Simulation summary

Sn₂PdLa₈ in No. 12, (0 0 1) facet, 6.4 Å film by HSE06 -> density of states within about 0.2 eV of the Fermi energy 0.849 states/eV per atom
VB₂F₈ in No. 12, neutral lithium interstitial defect, 33-atom cell, from the pure elements by vdW-DF-C09 (remark: doubtful: it includes the strain energy of another functional's geometry) -> ΔE_f -0.76 eV
Cs₂As₃ in No. 69, neutral fluorine interstitial defect, 30-atom cell, Cs-rich by PBEsol -> ΔE_f -3.25 eV
Ag₄Y₃Mg in No. 123, substitutional strontium impurity at the yttrium site (site 3 of 3), 1 in 12 by rev-vdW-DF2 -> density of states within about 0.4 eV of the Fermi energy 0.756 states/eV per atom
SnSc₄C₂Sb in No. 187, neutral antimony-site vacancy, 32-atom cell, from the pure elements by SOGGA11 -> ΔE_f 1.52 eV
AgNi₂Sb₄ in No. 12 by PBEsol -> mean atomic volume 21.0 Å3/atom
InPd in No. 221, substitutional calcium impurity at the indium site, 1 in 16 by PBEsol (remark: doubtful) -> substitution energy E_sub -0.63 eV
NiPt₄Fe₅ in No. 47 by r2SCAN (remark: doubtful: it includes the strain energy of another functional's geometry) -> heat of formation -0.27 eV/atom
K₄HClBr₂ in No. 10 by r2SCAN -> lattice parameter a 7.766 Å, b-axis length 4.485 Å, length of lattice vector c 7.789 Å
AgS₂ in No. 205, (0 0 1) facet, 9.2 Å film by vdW-DF-cx -> density of states within about 0.2 eV of the Fermi energy 0.589 states/eV per atom
GaIn₂As₃ in No. 146, substitutional aluminum impurity at the gallium site (site 1 of 2), 1 in 4 by r2SCAN -> substitution energy E_sub -0.39 eV
TiHf₂Te₆ in No. 12 by r2SCAN -> density of states within about 0.2 eV of the Fermi energy 0.266 states/eV per atom
cubic BaSnO3 in Pm-3m, Li substituting for Sn, 1 in 8 by r2SCAN+D3(BJ) -> substitution energy E_sub 6.02 eV
NaTePO₅ in No. 2 by r2SCAN-L -> 50th-percentile optical transition energy 8.471 eV
CuKSe in No. 194, neutral native potassium interstitial, 24-atom cell by r2SCAN -> maximum change in position of a host atom 0.529 Å
Ir₂LaMgGe₂ in No. 164, (101̄0) facet, 7.5 Å film by HSE06 (remark: doubtful) -> density of states within about 0.2 eV of the Fermi energy 0.571 states/eV per atom